Computed values

a-SiO₂ with a surface OH coverage of 4.1 per nm², WF6 adsorbed on a full inhibitor layer of (dimethylamino)trimethylsilane (bound by SiMe3(NMe2) + H* → SiC3H9* + C2H7N; 2.8 per nm²), less one molecule per cell,, 1.45 nm² cell by ωB97M-V//r²SCAN+rVV10 (remark: not checked against measurements; one patch of a glass that a learned potential made; the slab has a lower form) => molecular adsorption energy (negative if bound) -0.39 eV